When wurtzite Al0.75Sc0.25N with B on 8.33% of the cation sites (stress-free, one quasi-random Al32Sc12B4N48 cell) is calculated with HSE06, the static dielectric constant perpendicular to c at fixed strain is 9.51 and the ε_33^S (static) is 11.99.

We ran LAK on r²SCAN geometries on a Ga atom (bonded to 4 O; 2.19 Å from the defect) at interstitial H (charge -1; as a hydroxyl; nearest metals Ga at 2.2 Å, In at 2.6 Å, In at 2.6 Å, Zn at 2.9 Å and In at 3.4 Å) in InGaZnO4 (amorphous, quench rate = 270 K/ps) (remark: such values missed their lab check; a learned potential made the glass; it may ionize in a larger cell; metals trap two of the electrons, and in HSE06 such forms are almost never as stable as charge +1; the sign means little, as η is near 1) and found that its ⁷¹Ga quadrupolar coupling constant C_Q is -21.8 MHz.